DFT results

Calculations on the recoil ejection of Si(OH) from the surface of Si(111), with one OH on each top Si atom (entire Si(OH) fragment knocked perpendicularly away from the surface, initially held by 3 Si–Si bonds with its Si atom 2.15 Å lower than the highest atom, lateral cell area 1.15 nm², 0 K) with RPBE on r²SCAN geometries (remark: the same calculation in r2SCAN missed its lab check on differences between elements' cohesive energies) yield a ΔE for removal of neutral Si(OH) to infinity (all atoms frozen) of 5.17 eV.